When a substitutional vanadium impurity at the niobium site in MoNbTa₂Se₈ [P6̄m2] (1/4 substitution) is calculated with rVV10, the substitution energy is 0.47 eV.
When GeSiCSn [Cm] is calculated with DFT-PBEsol, the density of states within about 0.4 eV of the Fermi level is 0.073 states/eV per atom.
When a Va_Al× center (next to 12 Ti) in Al₃Ti₈ [C2/m] (aluminum-rich, 33 atoms/cell) is calculated with r2SCAN+rVV10, the formation energy is 3.76 eV.
When a Va_Zr× center in Pt₃CoZr₂Si₄ [P4̄m2] (relative to the pure elements, supercell of 40 atoms) is calculated with DFT-r2SCAN (remark: doubtful: it includes the strain energy of another functional's geometry), the formation energy is 3.88 eV.